Calculated properties

Crystal	Case	Functional	Remark	Result
amorphous Al<sub>2</sub>O<sub>3</sub> surface with OH at an areal density of 7.2 nm⁻²	surface O atom (bonded to H and 2 Al; donating an H bond to O; 2.5 Å below the adsorbate-free surface's top heavy atom) beside intact adsorbed TiBr4, at a coverage of 0.90/nm²	r2SCAN+rVV10	one small patch, and a learned potential made the glass; the surface is metastable, as it has a lower form; partly dissociated, with a bond stretched by over 18%; a bond of the surface opens	O-H bond distance 1.01 angstrom; O-Al bond distance 1.79 angstrom; H-to-acceptor separation in the H bond donated to oxygen 1.62 angstrom
α-cristobalite SiO2(101) with 4.9 single silanols per nm²	surface O atom (bonded to H and Si, and to Mo of the adsorbate; donating an H bond to O; 0.2 Å below the adsorbate-free surface's top heavy atom) beside the adsorbed product of the step O-MoCl4* + iPrOH → O-MoCl3(OiPr)* + HCl (earlier: MoCl5 binds at O-H and loses Cl as HCl), coverage 0.61 per nm²	r2SCAN+rVV10	the product may have lower forms	O-H bond distance 0.98 angstrom; O-Si bond distance 1.67 angstrom; substrate–adsorbate bond distance d(O–Mo) 2.34 angstrom; H-to-acceptor separation in the H bond donated to oxygen 1.94 angstrom